crystal & space group & method & remark & enthalpy of mixing ΔH_mix from the P21 end members WMoO6 and WTeO6 [meV atom⁻¹] \\
\hline
W2MoTeO12 & P1 & MACE-MPA-0 (machine-learned potential) & doubtful: the cell and its end members may not have kept one structure & -3.683 \\